{"formula": "Si3CO8", "sg": "C2/m", "case": "at 4 GPa", "xc": "DFT (PBE)", "lattice parameter a [Å]": 8.635, "b [Å]": 5.112, "unit-cell parameter c [Å]": 4.239, "density [g/cm^3]": 3.983, "mean NN distance [Å]": 1.653, "minimum first-shell coordination distance d_min of Si [Å]": 1.680}
{"formula": "Pd3Nb2Se8", "sg": "Pbam", "case": "-1% biaxial strain in the (001) plane", "xc": "DFT (r2SCAN)", "lattice parameter a [Å]": 10.90, "b [Å]": 15.23, "unit-cell parameter c [Å]": 3.601, "density [g/cm^3]": 6.315, "mean NN distance [Å]": 2.478, "minimum first-shell coordination distance d_min of Se [Å]": 2.437}
{"formula": "Ni4SiAs8", "sg": "I4_1/a", "xc": "DFT (PBE)", "lattice parameter a [Å]": 11.60, "unit-cell parameter c [Å]": 6.614}
{"formula": "magnesium cadmium telluride MgCdTe2", "sg": "R3m", "xc": "DFT (PBEsol)", "lattice parameter a [Å]": 4.578, "unit-cell parameter c [Å]": 22.34, "density [g/cm^3]": 4.814, "mean NN distance [Å]": 2.794, "minimum first-shell coordination distance d_min of Te [Å]": 2.788, "maximum first-shell bond length around tellurium [Å]": 2.813}